With HSE06 on r2SCAN geometries, we obtain for a Ga atom (with a share of the trapped electrons; neighbours O at 1.84, 1.90 and 1.99 Å; nearest metal Zn at 2.51 Å; 1.69 Å from the defect) at an O vacancy (charge 0; the missing O was bonded to 1 In, 1 Ga and 2 Zn; nearest metals Ga at 1.7 Å, Zn at 1.8 Å, Zn at 2.3 Å, In at 2.4 Å and Zn at 3.2 Å) in amorphous InGaZnO4 (a-InGaZnO4) (remark: such values missed their lab check; a learned potential made the glass) a ⁷¹Ga quadrupolar coupling constant C_Q of -25.4 MHz and an EFG asymmetry parameter η of 0.76.